Computed values

| Crystal | Space group | Functional | Remark | G$_{VRH}$ [GPa] | E$_{VRH}$ [GPa] | C11 [GPa] | C12 [GPa] | C13 [GPa] | C33 [GPa] |
|---|---|---|---|---|---|---|---|---|---|
| FeS | P$\bar{6}$m2, no. 187 | r2SCAN meta-GGA | not the ground state; doubtful | 42.01 | 109.9 | 156.6 | 52.55 | 57.56 | 222.4 |